Computed values

HSE06@PBE gives Tl$_2$SnCl$_6$ (Fm$\bar{3}$m) a calculated energy gap of 3.64 eV.

DFT-PBEsol gives antifluorite Mg$_2$Pb(111) (15.9 Å thick) an electron work function of 3.32 eV.

PBEsol+U gives the (110) surface of YVO4 (I41/amd) (7.5 Å film) (remark: doubtful: it includes the strain energy of another functional's geometry) an E$_{surf}$ of 0.86 J m⁻².

DFT-PBEsol gives a neutral vacancy on the hafnium sublattice (site 2 of 2) in Hf$_2$GeSiO$_8$ (I$\bar{4}$) (simulation box of 24 atoms) an average outward breathing displacement of the defect's nearest neighbours of 0.143 Å and a largest displacement magnitude among host-lattice atoms of 0.280 Å.

DFT-r2SCAN gives cadmium replacing zinc (site 6 of 6) in Zn$_3$S$_2$Se (P3m1) (on 1 of 18 sublattice sites) a unit-cell edge length a of 3.887 Å, a lattice constant c of 19.17 Å, an average nearest-neighbor distance at the 4-coordinate dopant site of 2.563 Å and a relative change in mean atomic volume of 1.525 %.

PW91 gives CoCu (P-6m2) (remark: doubtful: it includes the strain energy of another functional's geometry) an E$_f$ of 0.17 eV per atom.

HSE06@PBE predicts that the (110) surface of vacancy-ordered double perovskite Cs2SnCl6 (Fm-3m) (7.3 Å film) has a calculated energy gap of 4.32 eV. As measured, bulk Cs2SnCl6 (vacancy-ordered double perovskite, Fm-3m) has a band gap of 3.9 eV.

DFT-PBEsol gives oxygen replacing carbon in Mo$_3$CP$_2$ (R32) (on 1 of 4 sublattice sites) an average DOS within approximately ±0.4 eV of the Fermi level of 0.541 states/eV per atom.

WC predicts that palladium replacing rhodium in RhCoAl$_2$ (P4/mmm) (dopant: Pd, 25%) has an average DOS within approximately ±0.4 eV of the Fermi level of 0.400 states/eV per atom, a degree of spin polarisation around E$_F$ of 18.43 %, a total spin magnetic moment of the cell of 1.73 μB and a maximum local spin moment of 0.477 μB.

DFT-PBEsol predicts that YZrPt$_2$(010) (Amm2) (5.3 Å thick) has an average DOS within approximately ±0.2 eV of the Fermi level of 0.756 states/eV per atom.

DFT-PBE predicts that Sr$_2$In$_2$GaPb (P3m1) (remark: doubtful) has a lattice constant c of 9.402 Å.

TPSS gives Ta$_2$Nb$_2$CN$_3$ (P3m1) an average DOS within approximately ±0.4 eV of the Fermi level of 0.272 states/eV per atom.

DFT-PBE predicts that a sheet of InGaSSe has a calculated max. energy gap near E$_F$ of 1.649 eV and a calculated HOMO-LUMO gap of 1.649 eV.

DFT-PBE predicts that In$_2$Ga$_2$AlP$_5$(11$\bar{2}$0) (R3m) (8.0 Å thick) has an E$_{surf}$ of 0.63 J m⁻².

r2SCANh gives Ti$_2$Pt$_2$GeSi(11$\bar{2}$0) (R3m) (8.3 Å thick) (remark: doubtful: the step to a band edge, which was taken from another method's bands, may not hold here) an electron affinity (EA) of 3.97 eV.

DFT (LDA) gives neutral oxygen at an interstitial site in KNa$_4$Cl$_5$ (C2/m) (supercell size: 30 atoms, reference: pure elements) (remark: doubtful: it includes the strain energy of another functional's geometry) a defect formation enthalpy ΔH$_f$ of 0.73 eV.

DFT (LDA) gives MoB$_4$(110) (Immm) (7.6 Å thick) an average DOS within approximately ±0.2 eV of the Fermi level of 0.265 states/eV per atom.

MACE-MPA-0 (machine-learned potential) predicts that neutral lithium at an interstitial site in 2H-MoS$_2$ (24-atom cell, S-rich growth conditions) (remark: doubtful: it includes the strain energy of another functional's geometry) has a defect formation enthalpy ΔH$_f$ of -1.54 eV.

PET-MAD-S 1.6 (machine-learned potential) gives Ti$_2$CN(10$\bar{1}$0) (P$\bar{3}$m1) (7.8 Å thick) an E$_{surf}$ of 2.71 J m⁻².

DFT-PBE predicts that NiCuAl$_2$(110) (P4/mmm) (4.1 Å thick) has an average DOS within approximately ±0.2 eV of the Fermi level of 0.367 states/eV per atom.

DFT-PBE predicts that zinc-blende HgSe(110) (4.4 Å thick) has an electron affinity (EA) of 4.28 eV.

rVV10 predicts that a neutral antimony-on-sulfur antisite (6-fold site) in GeSb$_2$S$_2$Te$_2$ (R3m) (simulation box of 28 atoms) has an average outward breathing displacement of the defect's nearest neighbours of 0.103 Å and a largest displacement magnitude among host-lattice atoms of 0.286 Å.

optB88-vdW predicts that a neutral scandium-on-yttrium antisite in YSc$_2$InN$_4$ (Pmm2) (+2% biaxial strain in the (001) plane of the ordered structure, 32-atom supercell, referenced to the pure elements) (remark: doubtful: it includes the strain energy of another functional's geometry) has a defect formation enthalpy ΔH$_f$ of -0.40 eV.

DFT-r2SCAN predicts that the (001) surface of TiV3O8 (Immm) (9.8 Å film) has an electron work function of 5.76 eV.